DFT results

compound & symmetry & case & functional & remark & result \\
\hline
tetragonal Y-In-Sn compound Y₂InSn₂ & P4/mbm & - & r2SCAN & - & density of states within about 0.4 eV of the Fermi energy 0.461 states/eV per atom \\
hexagonal Ga₂AlN₂P & P6₃mc & - & PBEsol & - & density of states within about 0.4 eV of the Fermi energy 0.058 states/eV per atom \\
monoclinic Ba-Mg-Ga compound Ba₂Mg₂Ga & C2/c & - & PBEsol & doubtful: it relaxed to a cell whose proportions differ from the given one's by over 8% & density of states within about 0.4 eV of the Fermi energy 0.714 states/eV per atom \\
tetragonal Pt-Ni-Al compound Pt₃Ni₄Al₇ & P4/mmm & Ga at the Al position (GaAl) (site 4 of 4), doped with 7.14% gallium & BLYP & - & density of states within about 0.4 eV of the Fermi energy 0.380 states/eV per atom \\
monoclinic Pt₄Te₃Se₅ & Pm & - & r2SCAN & - & density of states within about 0.4 eV of the Fermi energy 0.346 states/eV per atom \\
tetragonal AuAg₂GeSe₄ & I4̄ & - & PBEsol & - & density of states within about 0.4 eV of the Fermi energy 0.475 states/eV per atom \\
tetragonal strontium magnesium iridium germanide (SrMgIrGe₂) & I4̄m2 & Si at the Ge position (SiGe), on 1 of 10 sublattice sites & vdW-DF2 & - & density of states within about 0.4 eV of the Fermi energy 0.550 states/eV per atom \\
monoclinic Sn₄S₅SeTe₂ & Pm & - & LDA & - & density of states within about 0.4 eV of the Fermi energy 0.237 states/eV per atom \\
orthorhombic scandium zinc vanadium oxide (ScZnVO₄) & Imma & neutral antisite Sc on the vanadium sublattice (Sc_{V}), 28 atoms/cell & AM05 & - & density of states within about 0.4 eV of the Fermi energy 0.305 states/eV per atom; spin polarisation in the vicinity of the Fermi level 96.57 %; total spin magnetic moment of the cell 5.996 μ_B; maximum local spin moment 1.701 μ_B \\
monoclinic ZrSiGe & Pm & - & HSE06 & - & density of states within about 0.4 eV of the Fermi energy 0.251 states/eV per atom; ΔE_mix vs. Cmcm ZrSi₂ and Cmcm ZrGe₂ 15.40 meV per atom \\
tetragonal aluminum platinum phosphide (AlPt₅P) & P4/mmm & - & r2SCAN & - & density of states within about 0.4 eV of the Fermi energy 0.190 states/eV per atom \\
6R-TaSe₂ & R3m & Re at the Ta position (ReTa) (site 2 of 2), on 1 of 8 sublattice sites & PBEsol & - & density of states within about 0.4 eV of the Fermi energy 0.387 states/eV per atom \\